reaction Ru(Me-amd)2* → Ru(CH3NC(CH3)NCH2)(Me-amd)* + H* on Al/Ru-terminated RuAl(110), Me-amd: N,N'-dimethylacetamidinate / r²SCAN+rVV10//rev-vdW-DF2 (remark: the same calculation in rev-vdW-DF2 missed its lab check; the slab's lower magnetic state isn't used) / activation barrier relative to the adsorbed reactant: 0.55 eV
the reaction CH2CH* → C2H2* + H* on Si-terminated HfSi(210) (axes b < c < a) / r²SCAN+rVV10//rev-vdW-DF2 (remark: the same calculation in rev-vdW-DF2 missed its lab check) / activation barrier relative to the adsorbed reactant: 1.06 eV
reaction Si2Cl6* → 2 SiCl3* on Ni/Si-terminated NiSi(111) precovered with 0.6 iPr-dad per nm², 1.54 nm² cell, iPr-dad: 1,4-diisopropyl-1,4-diazabutadiene / RPBE//rev-vdW-DF2 (remark: only an estimate, as no saddle converged; the reactant is unbound in this method, so this means little) / activation barrier relative to the adsorbed reactant: 0.99 eV
SiH3Cl* → SiH2Cl* + H* on Si-terminated NiSi2(111) with 15.6 Si/nm² preadsorbed, A = 1.15 nm² / rev-vdW-DF2 (remark: this method missed its lab check on clean surfaces' barriers) / activation barrier relative to the adsorbed reactant: 0.76 eV / transition-state level on the energy profile, with the gas-phase reactant as zero: 0.50 eV / coverage-induced shift of the transition-state energy from its clean-surface value, both relative to the gas phase: 0.27 eV
reaction MoCp2Cl2* → MoCp2Cl* + Cl* on Mo(110) precovered with 24.0 B per nm², A = 1.75 nm² / optB88-vdW//rev-vdW-DF2 (remark: the same calculation in rev-vdW-DF2 missed its lab check on clean surfaces' barriers; the search may have missed a lower arrangement of the layer) / activation barrier relative to the adsorbed reactant: 0.35 eV / transition-state level on the energy profile, with the gas-phase reactant as zero: -1.78 eV
reaction Sc(Me-amd)Cp2* → Sc(cyclo[CCHCHCHCH])(Me-amd)(Cp)* + H* on Al/Sc-terminated Al3Sc(111) precovered with 15.3 Al per nm², 2.03 nm² cell, Me-amd: N,N'-dimethylacetamidinate / optB88-vdW//rev-vdW-DF2 (remark: the same calculation in rev-vdW-DF2 missed its lab check on clean surfaces' barriers; the surface itself rearranges; the layer rearranges into a higher form than its reference, and a lower one may exist; the barrier may be too low, as DFT didn't follow the whole path; only an estimate, as no saddle converged) / activation barrier relative to the adsorbed reactant: 0.73 eV / transition-state level on the energy profile, with the gas-phase reactant as zero: -0.48 eV
*CH3NC(CH3)NCH → *CH3NC(CH3)NC + *H over Co(0001) / r²SCAN+rVV10//rev-vdW-DF2 (remark: the same calculation in rev-vdW-DF2 missed its lab check) / activation barrier relative to the adsorbed reactant: 1.31 eV
the reaction cyclo[CH2CH2CH2CHCHCH]* → chd* + H* on Rh(100), chd: 1,3-cyclohexadiene / rev-vdW-DF2 (remark: this method missed its lab check) / activation barrier relative to the adsorbed reactant: 0.30 eV
the reaction SiHCH3* → CH3* + SiH* on Si/Ti-terminated Ti5Si3(0001) / r²SCAN+rVV10//rev-vdW-DF2 (remark: the same calculation in rev-vdW-DF2 missed its lab check; run without spin, with rev-vdW-DF2's change with spin added; the program warned about an electronic state; the barrier may be too low, as DFT didn't follow the whole path) / activation barrier relative to the adsorbed reactant: 1.14 eV
reaction Al(C2H5)2(dmap)* → Al(C2H5)(dmap)* + C2H5* on Al/Cu-terminated θ-CuAl2(101), dmap: 1-dimethylamino-2-propoxide / optB88-vdW//rev-vdW-DF2 (remark: the same calculation in rev-vdW-DF2 missed its lab check) / activation barrier relative to the adsorbed reactant: 0.70 eV / transition-state level on the energy profile, with the gas-phase reactant as zero: -1.03 eV
loss of one F atom from adsorbed CH3F to the surface, forming CH3* and F*, on Al-terminated Ni2Al3(10-11) / r²SCAN+rVV10//rev-vdW-DF2 (remark: the same calculation in rev-vdW-DF2 missed its lab check; a structure isn't fully relaxed) / activation barrier relative to the adsorbed reactant: 0.33 eV / transition-state level on the energy profile, with the gas-phase reactant as zero: -0.11 eV
decomposition of adsorbed Hf(NH3)I to adsorbed HfI and adsorbed NH3 on Hf/N-terminated HfN(100) / optB88-vdW//rev-vdW-DF2 (remark: the same calculation in rev-vdW-DF2 missed its lab check; the saddle is mainly another motion than the bond's breaking) / activation barrier relative to the adsorbed reactant: 0.67 eV
TaI5* → TaI4* + I* on Si-terminated TaSi2(10-12) with 11.8 Si/nm² preadsorbed, A = 1.53 nm² / rev-vdW-DF2 (remark: this method missed its lab check on clean surfaces' barriers; an adsorbed state may be short-lived; the saddle has no imaginary mode on a rigid slab) / activation barrier relative to the adsorbed reactant: 0.04 eV
reaction SiH3N(CH3)2* → N(CH3)2* + SiH3* on Si-terminated C54-TiSi2(111) precovered with 4.4 CH3CH(CH3)O per nm², A = 1.36 nm² / optB88-vdW//rev-vdW-DF2 (remark: the same calculation in rev-vdW-DF2 missed its lab check on clean surfaces' barriers; the surface itself rearranges; the layer rearranges into a lower form than its reference; an adsorbed state may be short-lived; it may split as it lands; the layer has a lower arrangement that the search missed; counts from the reactant's rearranged layer; the top may be too high, as its layer is in a higher form than the reactant's; the search may have missed a lower arrangement of the layer) / activation barrier relative to the adsorbed reactant: 3.08 eV
the reaction SiH3N(CH3)2* → SiH2N(CH3)2* + H* on Si-terminated PtSi(011) (axes b < a < c) precovered with 3.8 CH3 per nm², 1.58 nm² cell / RPBE//rev-vdW-DF2 (remark: the reactant is unbound in this method, so this means little) / activation barrier relative to the adsorbed reactant: 0.49 eV
the reaction Mo(C6H6)2* → Mo(cyclo[CCHCHCHCHCH])(C6H6)* + H* on Si-terminated tetragonal MoSi2(112) precovered with 19.4 Mo per nm², 1.65 nm² cell / optB88-vdW//rev-vdW-DF2 (remark: the same calculation in rev-vdW-DF2 missed its lab check on clean surfaces' barriers; the surface itself rearranges; an adsorbed state may be short-lived; the barrier may be far too high, as the path may not begin at the reactant's lowest pose) / activation barrier relative to the adsorbed reactant: 1.60 eV
the reaction SiFI2* → SiI2* + F* on Co/Si-terminated CoSi2(110) / RPBE//rev-vdW-DF2 / activation barrier relative to the adsorbed reactant: 0.73 eV
reaction SiH3N(CH3)2* → N(CH3)2* + SiH3* on Si-terminated MnP-type RhSi(011) (axes b < a < c) precovered with 3.8 PF3 per nm², A = 1.58 nm² / optB88-vdW//rev-vdW-DF2 (remark: the same calculation in rev-vdW-DF2 missed its lab check on clean surfaces' barriers; the layer rearranges into a higher form than its reference, and a lower one may exist; an adsorbed state may be short-lived; it may split as it lands; the barrier may be far too high, as the path may not begin at the reactant's lowest pose; only an estimate, as no saddle converged) / activation barrier relative to the adsorbed reactant: 0.41 eV
*CHCHCCH → *CHCCHC + *H over Ir(100) / optB88-vdW//rev-vdW-DF2 (remark: the same calculation in rev-vdW-DF2 missed its lab check) / activation barrier relative to the adsorbed reactant: 0.90 eV
Si3H8* → SiH3SiH2SiH2* + H* on the Si-terminated NbSi2(10-12) surface with 7.8 CH3/nm² preadsorbed, A = 1.53 nm² / optB88-vdW//rev-vdW-DF2 (remark: the same calculation in rev-vdW-DF2 missed its lab check on clean surfaces' barriers; the surface itself rearranges; it may split as it lands; may include a further rebuilding of the surface; getting through the layer probably has a higher barrier) / activation barrier relative to the adsorbed reactant: 0.25 eV
the reaction Ru(acac)3* → Ru(CH3C(O)CHC(CH2)O)(acac)2* + H* on Ru(10-15) precovered with 5.9 Si per nm², 1.69 nm² cell, acac: acetylacetonate / r²SCAN+rVV10//rev-vdW-DF2 (remark: the same calculation in rev-vdW-DF2 missed its lab check on clean surfaces' barriers) / activation barrier relative to the adsorbed reactant: 0.30 eV / transition-state level on the energy profile, with the gas-phase reactant as zero: -1.95 eV
reaction Zr(cyclo[CCHCHCHCH])(N(CH3)2)3* → Zr(N(CH3)2)3* + cyclo[CCHCHCHCH]* on Al-terminated D023-ZrAl3(110) / RPBE//rev-vdW-DF2 / activation barrier relative to the adsorbed reactant: 0.74 eV
H transfer to the surface (Si2H6* → SiH3SiH2* + H*) on the Si-terminated Mo3Si(110) slab with a preadsorbed O layer of 17.0 atoms nm⁻², A = 1.35 nm² / RPBE//rev-vdW-DF2 (remark: the surface itself rearranges; the layer rearranges into a lower form than its reference; it may split as it lands; the layer has a lower arrangement that the search missed; the barrier may be too high, as the path starts above the reactants' lowest state; counts from the reactant's rearranged layer; the top may be too high, as its layer is in a higher form than the reactant's; the search may have missed a lower arrangement of the layer; may include a further rebuilding of the surface; the reactant is unbound in this method, so this means little) / activation barrier relative to the adsorbed reactant: 4.43 eV
reaction Ni(acac)2* → Ni(acac)* + acac* on Al/Ni-terminated NiAl(110) precovered with 11.0 H per nm², 1.64 nm² cell, acac: acetylacetonate / r²SCAN+rVV10//rev-vdW-DF2 (remark: the same calculation in rev-vdW-DF2 missed its lab check on clean surfaces' barriers; the saddle has no imaginary mode on a rigid slab; DFT didn't follow the whole path; the saddle is mainly another motion than the bond's breaking) / activation barrier relative to the adsorbed reactant: 0.84 eV / transition-state level on the energy profile, with the gas-phase reactant as zero: -1.30 eV